compound	symmetry	system	functional	remark	result
Ba$_{3}$Fe$_{2}$O$_{6}$	P2$_{1}$/c	-	r2SCAN	-	mass per unit volume 5.66 g/cc; E$_{compound}$ − E$_{competing}$ phases 12 meV atom⁻¹; cohesive energy per atom 5.37 eV atom⁻¹
YSc$_{2}$Sb	Cmcm	-	r2SCAN+rVV10	-	mass per unit volume 4.92 g/cc; E$_{compound}$ − E$_{competing}$ phases 16 meV atom⁻¹; cohesive energy per atom 4.65 eV atom⁻¹; Fermi-level density of states 0.56 per eV per atom
In2TeSe2	R-3m	-	r2SCAN	-	cell volume per atom 28.3 Å³ per atom
MgZn$_{2}$P$_{2}$	P-3m1	-	r2SCAN+rVV10	no self-trapped carrier was found	stabilisation energy of the self-trapped hole relative to the delocalised hole 0.00 eV
Sr$_{7}$In$_{3}$N$_{2}$	Cmmm	-	r2SCAN	-	E$_{f}$ -0.63 eV atom⁻¹
K2Ba(UO2)2(As2O7)(SeO4)2	C2/c	no spin	r2SCAN+rVV10	-	E$_{f}$ -2.03 eV atom⁻¹
Ag$_{3}$TeS	P-3	-	r2SCAN+rVV10	-	cell volume per atom 20.8 Å³ per atom
zinc-blende BePo(110) surface	F-43m	-	r2SCAN	on (110), next to Be and Po	r2SCAN E$_{act}$ for surface dissociation of H$_{2}$ (gas-phase initial state) 1.055 eV; DFT-r2SCAN energy of side-by-side H$_{2}$ dissociation products 0.97 eV; E$_{TS}$(H$_{2}$ dissociation, r²SCAN) 1.05 eV
walstromite (BaCa$_{2}$Si$_{3}$O$_{9}$)	-	-	r2SCAN	-	magnetic moment 0.00 Bohr magnetons per atom
Ni2V4O9	P-3c1	-	r2SCAN	-	mass per unit volume 5.32 g/cc; E$_{compound}$ − E$_{competing}$ phases 21 meV atom⁻¹; cohesive energy per atom 5.83 eV atom⁻¹
Y$_{15}$TiO$_{16}$(O$_{2}$)$_{8}$	Cm	-	r2SCAN	-	mass per unit volume 5.16 g/cc; E$_{compound}$ − E$_{competing}$ phases 80 meV atom⁻¹; cohesive energy per atom 6.45 eV atom⁻¹
Ti4MnBi2	I4/mcm	elements: metals	r2SCAN	-	lowest antisite pair formation energy 1.74 eV